Simulation summary

Within DFT-r2SCAN, a Ni substitutional on Fe (site 1 of 2) in orthorhombic Fe3O4 (Amm2) (1 in 18) is found to have an energy of substitution of 0.61 eV.

Cl substituting for Se in CaLa2Se4 (I-42d) (1 in 16) was studied in r2SCAN+D3(BJ), where its energy of substitution equals 0.29 eV.

Within PET-MAD-S 1.6 (machine-learned potential), Nb substituting for Zr in Zr2TiIr2In3 (Amm2) (1 in 6) is found to have an energy of substitution of 1.20 eV.

A Ga substitutional on As in tetragonal Cu3AsS4 (I-42m) (1 in 5) was studied in DFT-HSE06, where its energy of substitution equals -0.65 eV.

A Si substitutional on Ge (4-fold site) in tetragonal ZrCuGe2 (P4/nmm) (1 in 16) was studied in DFT (LDA) (remark: doubtful: it includes the strain energy of another functional's geometry), where its energy of substitution equals -0.11 eV.

Within DFT-PBEsol, a Cd substitutional on Zn in rhombohedral Mg5ZnO6 (R32) (1 in 4) is found to have an energy of substitution of 1.21 eV.

Within r2SCAN+SOC, a P substitutional on Se (next to 1 Ge, 3 Li and 2 Zr) in monoclinic Li2GeZrSe4 (P2/m) (1 in 16) (remark: doubtful: it includes the strain energy of another functional's geometry) is found to have an energy of substitution of 1.41 eV.

Within DFT-HSE06, an In substitutional on Sn in orthorhombic CdSnPSb (I212121) (1 in 8) is found to have an energy of substitution of 0.16 eV.